First-principles data

We ran r²SCAN on zinc blende ZnO with Sn on 4.17% of the cation sites and compensating vacancies on 4.17% of the cation sites (stress-free, one quasi-random Zn44Sn2O48 cell) (remark: not checked against measurements) and found that its relative energy (wurtzite phase = 0) is 26.1 meV per formula unit.
When Na diffusion by exchange with a vacancy in zirconium boride (P6/mmm) (on Zr's site, paired with a vacancy of Zr) is calculated with r²SCAN, the net Bader charge of the Na atom in the transition state is 0.77 e, the magnetic moment of Na at the transition state is 0 μ_B, the relaxation volume ΔV$_{rel}$ at the transition state is 1.7 Å3, the minimum Na-B distance at the transition state is 2.44 Å and the minimum Na-Zr distance at the transition state is 2.56 Å.
We ran r2SCAN ΔSCF on a Ti dopant on a Si site complexed with a P dopant on a Si site ($\mathrm{Ti_{Si}}$–$\mathrm{P_{Si}}$) in 4H-carborundum (4H polytype, charge +1, on the Si site with 4 C at 1.88 to 1.89 Å, atom: Ti with 4 C at 1.99 to 2.05 Å, part of the defect) (remark: such values missed their lab check, which had only other elements) and found that its Ti 2p BE shift referenced to the titanium-on-silicon defect with charge 0 is 0.47 eV, its Ti 2p BE shift due to initial-state effects, relative to the Ti-on-Si defect at q = 0 is 0.49 eV and its core-hole screening contribution to the Ti 2p binding-energy shift with respect to substitutional Ti_Si with charge 0 is -0.02 eV.
We ran r2SCAN+rVV10 on layered hexagonal (held flat) AlN with Ti on 2.08% of the cation sites and C on 2.08% of the anion sites (stress-free, one quasi-random Al47TiCN47 cell) (remark: not checked against measurements) and found that its relative energy (wurtzite phase = 0) is 205.7 meV per formula unit.
When the Si_C substitutional defect near the SiO$_2$-on-4H-SiC polar-face interfaces (model 3) (0.5 Å into the 4H-SiC from interface 2, the C face, (000-1), of 4H-SiC against SiO2, at a site bonded to 4 Si, Fermi level at the VBM of 4H-SiC, against Si and graphite) is calculated with HISS (remark: one site in one model; not converged with the cell's size; not checked against measurements), the ΔH$_f$ (q = +2) is 2.44 eV.
We ran HSE06 on a Mg dopant on a Sc site complexed with a F dopant on an O site ($\mathrm{Mg_{Sc}}$–$\mathrm{F_{O}}$) in cubic scandium(III) oxide (Ia-3) (in its lowest form at each charge) (remark: the pair may not be bound; not checked against measurements) and found that its thermodynamic transition level ε(0/-2) relative to the valence band maximum at a hydrostatic volumetric strain of -1.5% is 5.659 eV, its thermodynamic transition level ε(0/-2) relative to the valence band maximum at a hydrostatic volumetric strain of +1.5% is 5.561 eV, its thermodynamic transition level 0/-2 above the valence band edge for -2% biaxial strain on (001), in the most stable defect orientation is 5.621 eV, its thermodynamic transition level 0/-2 above the valence band edge for +2% biaxial strain on (001), in the most stable defect orientation is 5.450 eV, its thermodynamic transition level (0/-2) relative to the valence band maximum, uniaxial stress along [110] giving -1% strain, energetically preferred orientation is 5.605 eV and its thermodynamic transition level (0/-2) relative to the valence band maximum, uniaxial stress along [110] giving +1% strain, energetically preferred orientation is 5.574 eV.
We ran rev-vdW-DF2 on gaseous Cd(tmeda)(C8H4F3O2S)2 (C8H4F3O2S has SMILES O=C(C=C([O-])C(F)(F)F)c1cccs1) (from the crystal with space group P21/c, 4 formula units per primitive cell) and found that its electric dipole moment is 8.00 D, its mean bond length ⟨d(Cd–O)⟩ is 2.278 Å and its mean bond length ⟨d(Cd–N)⟩ is 2.440 Å.
When Hf(HF)NF2 adsorbed on Hf/N-terminated HfN(100) is calculated with rev-vdW-DF2, the minimum adsorbate–surface Hf–N distance is 2.12 Å, the nearest-neighbour distance from adsorbate Hf to surface Hf is 3.00 Å, the minimum adsorbate–surface F–Hf distance is 2.23 Å, the minimum adsorbate–surface N–Hf distance is 2.01 Å, the longest Hf–F bond in the adsorbed species is 2.36 Å and the F–H bond distance in the adsorbate is 0.97 Å.